First-principles data

HSE06@PBE predicts that the orthorhombic GaIn<sub>2</sub>P<sub>3</sub> (010) surface (Imm2) (12.1 Å thick film) has an electron affinity of 3.6 eV.
DFT-PBEsol predicts that tetragonal Pd<sub>2</sub>BaAs<sub>2</sub> (P4/mmm) has a volume of 21 Å³/atom.
DFT-PBE gives monoclinic NbTa<sub>4</sub>HfN<sub>6</sub> (Cm) a formation energy of -1.0 eV/atom.
DFT (LDA) predicts that a neutral Mo vacancy in TiMoN2 (P-6m2) (36-atom cell) has a density of states within about 0.4 eV of the Fermi level of 0.444 states/eV per atom.
WC gives arsenic at the phosphorus position (As<sub>P</sub>) in β-Li<sub>3</sub>PO<sub>4</sub> (1-in-4 replacement) (remark: doubtful: it includes the strain energy of another functional's geometry) a substitution energy of 4.3 eV.
MACE-MPA-0 (machine-learned potential) predicts that TlBiSe2 (R-3m) has a formation energy of -0.5 eV/atom.
DFT-PBE gives a neutral vacancy on the titanium sublattice (V<sub>Ti</sub>) in InTi<sub>2</sub>C MAX phase (32-atom simulation cell, with respect to the elemental phases) (remark: doubtful: it includes the strain energy of another functional's geometry) a formation energy of 5.0 eV.
DFT-PBE gives chlorine at the oxygen position (Cl<sub>O</sub>) (3-fold site) in orthorhombic SnSiO<sub>4</sub> (Cmmm) (1-in-16 replacement) (remark: doubtful: it includes the strain energy of another functional's geometry) a substitution energy of 6.0 eV.